We ran rev-vdW-DF2 on an ordered monolayer of the amine C10H6F17N (R-NH2 → RNH2*, R = 1H,1H,2H,2H-perfluorodecyl) on (001) face of bare monoclinic HfO2 (grafting density 1.9 molecules/nm², 1 per simulation cell) (remark: this kind of calculation missed its lab check) and found that its monolayer thickness (from the uncoated surface's top atom to the molecules', not counting H) is 8.2 Å.
When As on N's site next to a vacancy of N in wurtzite GaN (P63mc) (charge 0, spin 1/2, about Cs symmetry, nucleus: Ga with 4 N at 1.94 to 1.95 Å, 3.2 Å from the atom with the most spin, mean of 2 alike) is calculated with DD-PBE0 on HSE06 geometries (remark: the isotropic part lacks core polarization), the isotropic ⁶⁹Ga hyperfine coupling a is 44.8 MHz and the axial ⁶⁹Ga hyperfine coupling b (A∥ = a + 2b) is 2.23 MHz.